Simulation summary

GGA-PBEsol run on Ca1 Ni1 O2 (P4/mmm), under 4 GPa finished: density of states within about 0.2 eV of the Fermi energy = 0.587 states/eV per atom
LDA run on Ca2 Cr2 N3 (C2/m) finished: density of states within about 0.2 eV of the Fermi energy = 0.571 states/eV per atom
HSEsol run on B4 C4 La1 (P-6m2) finished: density of states within about 0.2 eV of the Fermi energy = 0.298 states/eV per atom
HSE06 run on Mo5 Ti1 (Cmmm), lattice fixed to that of HfMo5 finished: density of states within about 0.2 eV of the Fermi energy = 0.406 states/eV per atom, isotropic shear modulus μ (Hill approximation) = 106.1 GPa, polycrystalline Young's modulus (Hill) = 272.4 GPa, ν (Hill average) = 0.283, longitudinal wave velocity of the polycrystalline aggregate = 6.234 km s⁻¹, speed of sound (shear waves, polycrystal) = 3.427 km s⁻¹